Bi2Sb4Te5Se4, sheet by rSCAN (remark: doubtful: it includes the strain energy of another functional's geometry) -> ΔE_mix vs. isostructural 2D Bi2Sb4Te9 and 2D Bi2Sb4Se9 12.21 meV per atom
Bi2Sb4Te6Se3, two-dimensional (2D) nanosheet by GGA-PBE (remark: doubtful: it includes the strain energy of another functional's geometry) -> ΔE_mix vs. isostructural 2D Bi2Sb4Te9 and 2D Bi2Sb4Se9 10.00 meV per atom